First-principles data

At the Meep, on r2SCAN with the gap of VASP's G₀W₀@r2SCAN level, Cu2NiSnO4 (P2/m) (gap: G0W0, wavelength: 248, period: 100, width: 30, height: 150) shows a 248 nm extinction ratio as a wire-grid polarizer of 36.9 dB and a pass-axis transmittance of the wire grid at 248 nm of 44 %.

According to DFT (r2SCAN), La6ZnSi2 (P-62m) has a volume of 29.1 Å^3/atom.

According to hybrid DFT (HSE06), ZnGa4As4S (R3m) has an electron Fermi-surface complexity factor calculated with the HSE06 hybrid functional of 0.9, a HSE06 electron effective mass along the lightest direction of 0.08 mₑ, a maximum eigenvalue of the electron effective mass tensor at the HSE06 level of 0.09 mₑ, a min[E_CB2(k) − E_CB1(k)] for k near the CBM (HSE06) of 0.24 eV, an assured n-type complexity factor calculated with the HSE06 hybrid functional of 0.9 and an assured electron density-of-states effective mass (HSE06) of 0.08 mₑ.

According to phonons alone in r2SCAN, at 300 K, Sc2NS (P63/mmc) has an electron MFP at 300 K (r²SCAN, incl. SOC correction if any) of 5.9 nm and a phonon contribution to the electrical resistivity at 300 K of 26.87 μΩ cm.